DFT results

compound  symmetry  system  functional  remark  result  experimental value
Si2CGe  Pmm2, no. 25  P_Si (next to 4 Ge), 12.5% P-doped  PBEsol  -  cell length a 3.384 Å; unit cell dimension b 7.098 Å; lattice constant c 9.891 Å; ⟨d⟩ from the doped site to its 4 NNs 2.315 Å; ΔV_atom/V_atom -0.834 %  -
tin disulfide (SnS2)  I-42d, no. 122  (110) face, film thickness 10.8 Å  PBE  -  IP 6.57 eV  SnS2 (P-3m1): ionisation energy 6.44 eV (single crystal, 300 K, slight surface contamination, possible band bending, XPS)
NbPS  Immm  (001) surface, 12.0 Å film  optB88-vdW  doubtful: it includes the strain energy of another functional's geometry  surface energy γ 1.44 J m-2  -
GaAlO3  R3c  (11-20) surface, 4.9 Å film  PBE  -  average distance from each atom to its closest neighbor 1.846 Å; film thickness measured between the outermost atomic centers 4.319 Å; closest atom–atom distance 1.770 Å  -
Ta3NbC4  Cmmm, no. 65  -  r2SCAN  -  mean density of states in a window of roughly ±0.4 eV centred on EF 0.313 states/eV per atom  -
InGaAsBi  R3m, no. 160  Pb_In, sublattice concentration 1/7  PBE+D3  doubtful: it includes the strain energy of another functional's geometry  substitutional energy 0.81 eV  -
rock-salt hafnium carbide  Fm-3m, no. 225  (001) face, film thickness 7.0 Å  PBE  -  surface energy γ 1.77 J m-2  HfC (phase not stated): mean surface energy 2.13 J/m² (1723 K, multiphase equilibrium)
SnPtS4  C2/m, no. 12  2D sheet, N = 3 layers  rSCAN  -  calculated minimum vertical band gap 1.201 eV  -
Sn2Pb6Se5Te2S  Pm, no. 6  -  PBE  doubtful: the gap is so narrow that the bands may be inverted  CBM effective mass 0.13 m₀  -
PtPdSi2  P21/m  (010) surface, 3.6 Å film  PBE  -  mean density of states in a window of roughly ±0.2 eV centred on EF 0.614 states/eV per atom  -
PtNi3  C2/c, no. 15  (001) face, film thickness 3.7 Å  LDA  doubtful: it includes the strain energy of another functional's geometry  surface energy γ 2.85 J m-2  -
MgZnCl4  P-1  -  PET-OMat-S+D3(BJ) (machine-learned potential)  -  average volume per atom 21.7 Å³ per atom  -
Zr2Se3S  Cm, no. 8  2D sheet, 1L  HSE06  -  calculated minimum vertical band gap 1.199 eV  -
CdZnS2  R3m, no. 160  (11-20) face, film thickness 5.9 Å  PBE  -  IP 5.95 eV  -
CaPd2As2  -  (100) thin film, approximately 9 Å thick, indexed in the unit cell of the ordered structure  r2SCAN  -  WF 4.15 eV  -
Hf4ZrN5  Immm, no. 71  (010) face, film thickness 6.8 Å  PBEsol  -  surface energy γ 1.69 J m-2  -
TaNbW2O8  Cmm2  (010) surface, 3.5 Å film  PBEsol  doubtful  mean density of states in a window of roughly ±0.2 eV centred on EF 0.212 states/eV per atom  -
TiPtSe2Te2  Cm, no. 8  -  LDA  -  average volume per atom 22.7 Å³ per atom  -
NiAs-type chromium monotelluride  -  (10-10) face, film thickness 7.2 Å  PBE  -  WF 4.47 eV  -
HfTaC2  R-3m, no. 166  -  PBE  -  cell length a 3.226 Å; lattice constant c 31.62 Å  -
CdZnSSe  P3m1, no. 156  neutral Vac_Cd (site 1 of 3), 36-atom host supercell  LDA  doubtful  total spin magnetic moment of the cell 0.276 μB; largest on-site spin moment 0.085 μB  -
GeSi4C5  Cm, no. 8  neutral Vac_C (site 3 of 5), 30-atom cell, μi = μi(pure element)  PBE  -  defect formation energy 4.22 eV  -
Al4TeSe2S  P3m1, no. 156  I_Se (site 2 of 2), sublattice concentration 1/8  PBE+D3  doubtful: it includes the strain energy of another functional's geometry  substitutional energy 1.06 eV  -
Ta2SiGe  Imm2  Bi substituting for Si, 1 in 8  MACE-MPA-0 (machine-learned potential)  doubtful: it relaxed to a cell whose proportions differ from the given one's by over 8%  substitutional energy 2.81 eV  -